Crystal	Case	Method	Remark	Ta 4f7/2 binding energy (referenced to the vacuum level of the adsorbate-free surface, calibrated to one measured line) [eV]
bare anatase TiO2(101)	Ta atom (bonded to 5 Cl, and to O of the surface) of intact adsorbed TaCl5, coverage 0.86 per nm²	PBEsol ΔSCF on r²SCAN+rVV10 geometries	its lab check passed, but had no case like this; its calibration, in a metal, may not carry over; less sure for a transition metal in a compound	31.58